Calculated properties

| compound | system | method | remark | forward barrier from the adsorbed state [eV] | saddle-point energy relative to the reactant asymptote [eV] | activation barrier for the reverse reaction, starting from the adsorbed products [eV] |
|---|---|---|---|---|---|---|
| OH-terminated amorphous SiO$_{2}$ (4.1 OH nm⁻²) | reaction O-SiMe2Cl* + H2O → O-SiMe2(OH)* + HCl (co-reactant's ligand exchange; following O-H* + SiMe2Cl2 → O-SiMe2Cl* + HCl; the grafted Si is bonded to one O of the surface), 1.45 nm² supercell | HSE06-D3(BJ)//r²SCAN+rVV10 with a ωB97M-V cluster correction | r2SCAN+rVV10 missed its lab check on barriers; one patch of a glass that a learned potential made | 0.96 | 0.48 | 0.89 |